BaSrNCl (space group R-3m, No. 166) / r2SCAN+rVV10 shifted to the HSE06 gap / long-wavelength refractive index 2.13 / optical permittivity ε_opt 4.54 / index of refraction at 589 nm 2.27 / long-wavelength refractive-index anisotropy 0.014 / birefringence value (Δn) at λ = 589 nm 0.016 / photon energy at which the direct absorption coefficient reaches 1 μm⁻¹ 2.51 eV
Sr2MnCmO6 (space group P21/c) / r2SCAN+U / O 2p electron count per atom (filled states) 5.0 / EF-referenced center of mass of the occupied O 2p partial DOS -2.66 eV
CsRbMnF₆ (space group F-43m, No. 216) / r2SCAN+U shifted to the HSE06 gap / long-wavelength refractive index 1.52 / optical permittivity ε_opt 2.31 / index of refraction at 589 nm 1.53 / Abbe number (νd) 48 / photon energy at which the direct absorption coefficient reaches 1 μm⁻¹ 6.31 eV / computed onset–gap separation (E_onset − E_gap) 0.73 eV
Tl₂Ge₂Se₅ (space group C2/c, No. 15) / r2SCAN+rVV10 / CBM effective mass 1.00 m_0
LaYGa2 (space group Amm2) / DFT-r2SCAN / main component Vzz of the EFG tensor at La -2.80 ×10²¹ V/m² / asymmetry parameter of the electric field gradient at La 0.76 / magnitude of the La quadrupole coupling constant 13.9 MHz / highest NQR transition frequency for La 2.80 MHz / main component Vzz of the EFG tensor at Y -2.10 ×10²¹ V/m² / asymmetry parameter of the electric field gradient at Y 0.40
La₄AlSn₃ (space group Pmm2, No. 25) / DFT-r2SCAN / La 5d electron count per atom (filled states) 2.1 / EF-referenced center of mass of the occupied La 5d partial DOS -1.57 eV / La 4f electron count per atom (filled states) 0.1 / EF-referenced center of mass of the occupied La 4f partial DOS -1.36 eV / Al 3p electron count per atom (filled states) 2.1 / EF-referenced center of mass of the occupied Al 3p partial DOS -1.58 eV
Cs₃La₂NpSe₆ (space group C2/m, No. 12) / r2SCAN+rVV10 / largest sphere-integrated spin magnetisation 3.75 μ_B
Sc₂Hf₃Si₄ (space group P2₁/c, No. 14) / DFT-r2SCAN / computed Eg^SOC 0.00 eV